Calculated properties

r2SCAN+rVV10//rev-vdW-DF2 gives the reaction Si(CH3)3(N(C(CH3)(NCH3))(CH3))* → Si(CH3)2(N(C(CH3)(NCH3))(CH3))* + CH3* on Ru(0001) (remark: not checked against measurements) a reaction energy for separately adsorbed reactants and products of -1.38 eV. RPBE//rev-vdW-DF2 gives Mo(NH$_3$)(OH)* → Mo(NH$_2$)(OH)* + H* on the Mo/N-terminated β-Mo$_2$N(001) surface (remark: this method puts whole depositions too far uphill; the program warned about an electronic state) a reaction energy for separately adsorbed reactants and products of -0.93 eV.